Calculated properties

CrPd6Au in P4/mmm, tetragonal by DFT (r2SCAN) → Cr-projected spin moment magnitude from a calculation with spin-orbit coupling 3.24 μ_B, total spin magnetization with SOC 0.00 μB per formula unit
TlMnNpCl6 in P-31c, trigonal by r2SCAN+U → Mn-projected spin moment magnitude from a calculation with spin-orbit coupling 4.51 μ_B, Np-projected spin moment magnitude from a calculation with spin-orbit coupling 3.57 μ_B
CoInSn in Fddd, orthorhombic by DFT (r2SCAN) → Co-projected spin moment magnitude from a calculation with spin-orbit coupling 0.95 μ_B
Pu2SeF4 in R-3m, rhombohedral by r2SCAN+U → Pu-projected spin moment magnitude from a calculation with spin-orbit coupling 4.30 μ_B
K2CdUTe4 in P2/m, monoclinic by r2SCAN+rVV10 → U-projected spin moment magnitude from a calculation with spin-orbit coupling 2.09 μ_B, total spin magnetization with SOC 1.93 μB per formula unit
Hf3Fe2Co in P4/mmm by DFT (r2SCAN) → Fe-projected spin moment magnitude from a calculation with spin-orbit coupling 1.17 μ_B, Co-projected spin moment magnitude from a calculation with spin-orbit coupling 1.31 μ_B
Zr4TaZn3 in P4/mmm, tetragonal by DFT (r2SCAN) → Ta-projected spin moment magnitude from a calculation with spin-orbit coupling 0.34 μ_B
W4Mn in I4/m, tetragonal by DFT (r2SCAN) → W-projected spin moment magnitude from a calculation with spin-orbit coupling 0.18 μ_B, Mn-projected spin moment magnitude from a calculation with spin-orbit coupling 3.02 μ_B
Li2LaPaTe4 in P2/m, monoclinic by r2SCAN+rVV10 → Pa-projected spin moment magnitude from a calculation with spin-orbit coupling 1.31 μ_B
CaNiPtO4 in Imma by r2SCAN+U → Ni-projected spin moment magnitude from a calculation with spin-orbit coupling 1.69 μ_B
SrReF6 in R-3, rhombohedral by DFT (r2SCAN) → Re-projected spin moment magnitude from a calculation with spin-orbit coupling 1.46 μ_B
PuCl3 in R-3, rhombohedral by r2SCAN+rVV10 → Pu-projected spin moment magnitude from a calculation with spin-orbit coupling 4.53 μ_B
KPt2F11 in Ibam, orthorhombic by DFT (r2SCAN) → Pt-projected spin moment magnitude from a calculation with spin-orbit coupling 0.29 μ_B, total spin magnetization with SOC 1.52 μB per formula unit
VPdPt2 in I4/mmm, tetragonal by DFT (r2SCAN) → V-projected spin moment magnitude from a calculation with spin-orbit coupling 1.38 μ_B
Cs2MnSnTe4 in Fddd by r2SCAN+rVV10 → Mn-projected spin moment magnitude from a calculation with spin-orbit coupling 4.37 μ_B
KCrOsO6 in P312 by DFT (r2SCAN) → Cr-projected spin moment magnitude from a calculation with spin-orbit coupling 1.97 μ_B